KLaTi2O6 (Amm2), +1% (001) biaxial strain by PW91 → average volume per atom 12.4 Å^3/atom
Hg2SSe (R-3m) by WC → calculated E_gap 0.00 eV
Sn2Si (Imma), +0.5% uniaxial strain along [010] by GFN1-xTB (tight binding) → E_strain 0.116 meV per atom, uniaxial stress (+ tensile, − compressive) 0.279 GPa
K2NaScF6 (P4/mmm), +1.6% biaxial strain in the (110) plane by GGA-PBE → E_strain 1.639 meV per atom, half-trace of the in-plane stress tensor (compression negative) 1.377 GPa
CuNi3 (I4/mmm), at 6 GPa by GGA-PBE → net spin moment 0.37 Bohr magnetons per atom
ordered Ba0.5Ca0.5HfO3 (Pm), ε_[010] = +2.25%, uniaxial by PET-MAD-S 1.6 (machine-learned potential) → E_strain 4.909 meV per atom, uniaxial stress (+ tensile, − compressive) 5.018 GPa
Si3Ge2Sn (P3m1) by GFN1-xTB (tight binding) → lowest zone-center optical phonon frequency (negative if imaginary) 37.93 1/cm
Li3Mg5 (P3m1) by PET-OMat-S (machine-learned potential) (remark: without LO-TO splitting) → top zone-centre optical mode 321 1/cm